Al3Zr intermetallic (I4/mmm, tetragonal), isolated [110] nanowire with a diameter of 1.36 nm, made, D0₂₃ structure, repeat unit Al36Zr12 (48 atoms) by RPBE on rescaled r2SCAN geometries (remark: functionals differ widely on its moments; its moments gain little, and may vanish with more k-points) → largest atomic magnetic moment 0.13 μB, lowest atomic magnetic moment (negative if opposed to the largest) -0.03 μB, net sum of the atomic magnetic moments (per 48-atom cell) 0.44 μB
W2N (I41/amd), free-standing 0.48 nm diameter [110] nanowire, 9 atoms per repeat, as W6N3 by PBEsol on rescaled r2SCAN geometries (remark: partly reconstructed from the ideal cut; functionals differ widely on its moments) → largest atomic magnetic moment 0.00 μB
TiSi2 (Cmcm), cleavage on the (100) plane, C49 structure, axes a < c < b, a cut that shares one atomic plane's atoms between the two sides, with 1 Ti and 1 Si per cell outermost on one side and 1 Ti and 3 Si per cell on the other by r²SCAN (remark: r2SCAN probably overstates the clean faces' magnetism; this cut was chosen for its relaxed work, and a flat one may break fewer bonds) → largest atomic magnetic moment (at a rigid opening of 1.9 Å) 0.44 μB, largest atomic magnetic moment (at a rigid opening of 2.6 Å) 0.65 μB, largest atomic magnetic moment (at a rigid opening of 3.6 Å) 0.65 μB, largest atomic magnetic moment (rigidly separated, far apart) 0.64 μB
cobalt silicide CoSi2 (Fm-3m, cubic), decohesion at a (111) layer of iron atoms substituting for cobalt, fluorite prototype, 2.05 Fe/nm² or 1 per 4 primitive cells in the plane, uncharged cell, cleavage between planes with d = 1.53 Å, Si outermost on both fracture surfaces by r²SCAN → largest atomic magnetic moment (rigidly separated, far apart) 1.49 μB